DFT results

ZnIn2S2Se2 (space group Cmm2, orthorhombic) by SevenNet-0+D3(BJ) (machine-learned potential) -> bulk modulus 38 GPa
GaAlNP (space group P3m1, trigonal) by PET-MAD-S 1.6 (machine-learned potential) -> bulk modulus 123 GPa
Sc2Ga2AlN5 (scandium gallium aluminum nitride) (space group I-4m2, tetragonal) by PET-OMAD-S (machine-learned potential) -> bulk modulus 165 GPa
GaAlAsSb (space group R3m) by PBE -> bulk modulus 52 GPa